Simulation summary

With r2SCAN+U, we obtain for VScO<sub>3</sub> (R-3) a calculated direct band gap of 1.26 eV. Calculations on InMg<sub>2</sub>NaF<sub>8</sub> (Cmmm) with DFT-HSE06 yield a calculated direct band gap of 7.30 eV and a bandgap calculated with spin–orbit coupling (SOC) of 7.30 eV. Calculations on TlHP<sub>2</sub>O<sub>7</sub> (P2<sub>1</sub>/c) with DFT-r2SCAN yield a calculated direct band gap of 2.70 eV and a bandgap calculated with spin–orbit coupling (SOC) of 2.68 eV. With r2SCAN+U, we obtain for β-CuAgPO<sub>4</sub> a calculated direct band gap of 1.55 eV. Calculations on Rb₃FrI₄ (Cmmm, orthorhombic) with DFT-HSE06 yield a calculated direct band gap of 4.77 eV, a bandgap calculated with spin–orbit coupling (SOC) of 4.41 eV and a calculated E<sub>g</sub>^dir (with SOC) of 4.41 eV. Calculations on BiZn2ScO6 (R3) with DFT-r2SCAN yield a calculated direct band gap of 1.79 eV and a bandgap calculated with spin–orbit coupling (SOC) of 1.80 eV. With DFT-HSE06, we obtain for Ti2Pt2GeSi (Pm) a calculated direct band gap of 1.66 eV, a bandgap calculated with spin–orbit coupling (SOC) of 1.53 eV and a calculated E<sub>g</sub>^dir (with SOC) of 1.55 eV. Calculations on BiRbO<sub>2</sub> (C2/c) with DFT-HSE06 yield a calculated direct band gap of 3.06 eV, a bandgap calculated with spin–orbit coupling (SOC) of 2.99 eV and a calculated E<sub>g</sub>^dir (with SOC) of 2.99 eV. With DFT-HSE06, we obtain for C<sub>12</sub>H<sub>12</sub>Cu<sub>2</sub>N<sub>8</sub> (P2<sub>1</sub>/c) a calculated direct band gap of 2.97 eV and a bandgap calculated with spin–orbit coupling (SOC) of 2.93 eV. Calculations on PuAgCsS<sub>3</sub> (Cmcm) with DFT-HSE06 yield a calculated direct band gap of 1.51 eV. Calculations on VSnRbCl<sub>6</sub> (P312) with DFT-HSE06 yield a calculated direct band gap of 1.82 eV and a bandgap calculated with spin–orbit coupling (SOC) of 1.79 eV. With DFT-HSE06, we obtain for MnHgBr<sub>4</sub> (R-3m) a calculated direct band gap of 3.08 eV and a bandgap calculated with spin–orbit coupling (SOC) of 2.96 eV.